r2SCAN ΔSCF on r2SCAN+rVV10 geometries run on α-cristobalite SiO2(101) surface with 4.9 single silanol groups per nm², C atom (in C10H18HfNO; bonded to 3 H and C; one of 2 alike) of the adsorbed product of the step O-Hf(C5H5)(NMe2)2* + iPrOH → O-Hf(C5H5)(NMe2)(OiPr)* + HNMe2 (earlier: HfCp(NMe2)3 binds at O-H and loses NMe2 as HNMe2), areal coverage of 0.61 per square nanometer (remark: its lab check passed, but had no case like this; the product may have lower forms) finished: core-level C 1s binding energy (from the vacuum level of the adsorbate-free surface, calibrated to one measured line) = 290.04 eV